Within r2SCAN+D3(BJ), carbon diselenide in P4_2/mnm (optimized at 3 GPa from an initial P42/mnm cell) is found to have a calculated E_g of 1.59 eV.
ordered W0.375Mo0.625 in Imm2 (in the Nb3Mo5 lattice) was studied in HSE06, where its calculated E_g equals 0.00 eV.
CaAuAs in P-6m2 was studied in r²SCAN, where its calculated E_g equals 0.00 eV.
cadmium metavanadate in Amm2 (in the ZnV2O6 lattice) was studied in B3PW91, where its calculated E_g equals 3.65 eV.
Within HSE06, Ge4OF6 in R3 is found to have a calculated E_g of 4.99 eV.
Within r2SCANh, ordered Cd0.25Zn0.75S0.5Te0.5 in R3m is found to have a calculated E_g of 0.80 eV.
Ga4AlBAs6 in P3m1 (+2% biaxial strain in the (11-20) plane) was studied in HSE06, where its calculated E_g equals 0.57 eV.
Within SCAN+rVV10, GeSi6C3 in R3m (P = 3 GPa) is found to have a calculated E_g of 0.00 eV.